Computed values

rMS-RPBEl run on 3R-WS2 [R3m], +3.6% uniaxial strain along [11-20] finished: calculated E_g^dir = 1.682 eV [experimental value: unstrained WS2 (3R, R3m): smallest direct gap 2.06 eV (77 K, A exciton transition energy, exciton binding not added)]
WC run on CuGaSe2 [P63/mmc] (remark: doubtful: the gap is so narrow that the bands may be crossed or inverted) finished: calculated E_g^dir = 0.198 eV [experimental value: CuGaSe2 (chalcopyrite, I-42d): band gap 1.7 eV]